First-principles data

Q: What does HSE06 give for TiVRh (space group P2/c) (-1.5% biaxial strain in the (001) plane)?
A: The DOS within ~0.4 eV of EF is 0.607 states/eV per atom, the strain energy Es is 6.087 meV atom⁻¹ and the average in-plane normal stress (+ tensile, − compressive) is -4.461 GPa.